Calculated properties

According to DFT-r2SCAN, YPt2Ge2 (space group P4/nmm) has a volume of 18.4 Å3/atom.